Calculated properties

At the HSE06 level, chromium titanium zirconium nitride (CrTi5ZrN7) (No. 160) shows a magnetic moment of 0.15 μB per atom. At the r²SCAN level, CoNi4Cu3 intermetallic (No. 35) shows a magnetic moment of 0.51 μB per atom. According to GGA-PBEsol, Mn2AlB2 MAB phase (Cmmm) (-1.2% biaxial strain in the (001) plane) has a magnetic moment of 0.13 μB per atom. At the r²SCAN level, BaRu2SnO6 (P4/mmm) shows a magnetic moment of 0.43 μB per atom. According to WC, Ta3Nb4Fe intermetallic (No. 123) (spin-polarized, FM) has a magnetic moment of 0.06 μB per atom. According to LDA, Be5Fe (F-43m) (spins ferromagnetic) has a magnetic moment of 0.22 μB per atom. According to optB88-vdW+SOC, PuPt2 (Fd-3m) has a magnetic moment of 1.57 μB per atom. According to r²SCAN, Cr2GaN MAX phase has a magnetic moment of 1.21 μB per atom. At the GGA-PBEsol level, nickel cobalt germanide (NiCo6Ge) (No. 187) ((0001) in-plane biaxial strain of -0.75%) shows a magnetic moment of 1.15 μB per atom. At the PBEsol+SOC level, gadolinium manganese iridium arsenide (Gd2MnIr4As3) (No. 115) shows a magnetic moment of 1.58 μB per atom. According to r2SCAN+D3(BJ), SnV2S5Te (P3m1) has a magnetic moment of 0.22 μB per atom. At the TM level, FeIn (P6/mmm) (spins parallel) shows a magnetic moment of 1.02 μB per atom. At the r²SCAN level, zinc manganese tin oxide (ZnMn2SnO6) (No. 146) (antiferromagnetic order between adjacent (0001) planes) shows a magnetic moment of 0.20 μB per atom. At the r²SCAN level, vanadium telluride (V3Te4) (No. 12) (sheared by +1.5% between the [100] and [010] axes) shows a magnetic moment of 0.96 μB per atom. At the BEEF-vdW level, Fe2Pt (P-3m1) (at 20 GPa) shows a magnetic moment of 1.99 μB per atom. According to r²SCAN, Y3MnAl3SiGe (P-6) (spins alternating (10-10) planes) has a magnetic moment of 0.00 μB per atom. According to r2SCAN+rVV10, NiC2N2SeS (No. 8) (parallel spin configuration) has a magnetic moment of 0.29 μB per atom. According to GGA-PBEsol, lead iron molybdenum oxide (Pb2FeMoO6) (No. 87) has a magnetic moment of 0.40 μB per atom. At the r²SCAN level, vanadium cobalt selenide (VCo3Se6) (No. 148) shows a magnetic moment of 0.20 μB per atom. At the optB86b-vdW+U level, EuMnAlIn2 intermetallic (No. 123) shows a magnetic moment of 1.41 μB per atom. At the BLYP level, RuPtCoAl3 intermetallic (No. 99) shows a magnetic moment of 0.04 μB per atom. According to M06-SX, nickel molybdenum fluoride (NiMoF6) (No. 148) ([0001] axis strained uniaxially by -1.2%) has a magnetic moment of 0.00 μB per atom. According to TASK, CuZrF6 (P21/c) has a magnetic moment of 0.12 μB per atom. At the OFR2 level, chromium zirconium selenide (Cr4ZrSe8) (No. 164) ((0001) in-plane biaxial strain of +1.5%) shows a magnetic moment of 0.87 μB per atom.